{"formula": "B33 ZrNi", "sg": "Cmcm, No. 63", "case": "Mn-on-Ni substitution (Mn_Ni), 25% Mn-doped", "xc": "LDA", "density of states within about 0.4 eV of the Fermi level [states/eV per atom]": 0.991}
{"formula": "LuLaTe6", "case": "neutral Te vacancy (next to 2 Lu and 4 Te) in a sheet, 32-atom cell", "xc": "PBE", "remark": "doubtful", "density of states within about 0.4 eV of the Fermi level [states/eV per atom]": 0.260}
{"formula": "NbSi₃C₄", "sg": "P3m1, No. 156", "case": "neutral Si on the Nb site (Si_Nb), 32-atom simulation cell", "xc": "PBE", "density of states within about 0.4 eV of the Fermi level [states/eV per atom]": 0.193}
{"formula": "hexagonal close-packed iridium", "case": "neutral B interstitial (Bᵢ), 36-atom simulation cell", "xc": "RPBE", "density of states within about 0.4 eV of the Fermi level [states/eV per atom]": 1.137}
{"formula": "ThCr2Si2-type LaCo₂P₂", "xc": "PBEsol", "density of states within about 0.4 eV of the Fermi level [states/eV per atom]": 0.782}
{"formula": "TiNbGe₄", "sg": "Amm2, No. 38", "case": "neutral C interstitial (Cᵢ), 30-atom simulation cell", "xc": "r²SCAN+D3(BJ)", "density of states within about 0.4 eV of the Fermi level [states/eV per atom]": 0.463}
{"formula": "omega-phase titanium", "case": "Sc on a lattice site (Sc_Ti) (11-fold site), 11.1% Sc-doped", "xc": "TPSS", "density of states within about 0.4 eV of the Fermi level [states/eV per atom]": 1.160}
{"formula": "MoGeSi", "sg": "I4mm, No. 107", "xc": "PBE", "density of states within about 0.4 eV of the Fermi level [states/eV per atom]": 0.194}
{"formula": "WRu₃O₈", "sg": "Pmmm, No. 47", "case": "neutral Ru monovacancy (V_Ru) (site 1 of 3), 24-atom simulation cell", "xc": "optB86b-vdW", "density of states within about 0.4 eV of the Fermi level [states/eV per atom]": 0.559}
{"formula": "TaW₃Si₈", "sg": "Fmmm, No. 69", "xc": "WC", "density of states within about 0.4 eV of the Fermi level [states/eV per atom]": 0.227}
{"formula": "CaMg₄Hf", "sg": "P-6m2, No. 187", "case": "Y-on-Ca substitution (Y_Ca), 25% Y-doped", "xc": "PW91+SOC", "density of states within about 0.4 eV of the Fermi level [states/eV per atom]": 1.004}
{"formula": "NbWSe4", "sg": "P-6m2", "case": "Bi substituting for Se (next to 3 Nb), 6.25% Bi", "xc": "LAK", "density of states within about 0.4 eV of the Fermi level [states/eV per atom]": 0.300}
{"formula": "TaNbCN", "sg": "Pmm2", "xc": "r2SCAN", "density of states within about 0.4 eV of the Fermi level [states/eV per atom]": 0.369}
{"formula": "TiNbCN", "sg": "P-6m2, No. 187", "case": "neutral Nb monovacancy (V_Nb) (next to 5 C), 36-atom simulation cell", "xc": "r²SCAN+rVV10", "density of states within about 0.4 eV of the Fermi level [states/eV per atom]": 0.383}
{"formula": "PtNiSi2", "sg": "Pmc21", "case": "neutral Ni vacancy, 32-atom cell", "xc": "PBEsol", "density of states within about 0.4 eV of the Fermi level [states/eV per atom]": 0.268}
{"formula": "HfNbAl₆", "sg": "C2/m, No. 12", "case": "Ge-on-Al substitution (Ge_Al) (next to 8 Al, 3 Hf and 1 Nb), site fraction 1/18", "xc": "r2SCAN", "density of states within about 0.4 eV of the Fermi level [states/eV per atom]": 0.217}